First-principles data

DFT-HSE06 predicts that orthorhombic Cd3 S1 Se2 Te1 Zn1 (No. 38) (remark: doubtful: it includes the strain energy of another functional's geometry) has an energy of mixing from Cd4SSe2Te and Zn4SSe2Te in the Amm2 structure of 41.61 meV/atom.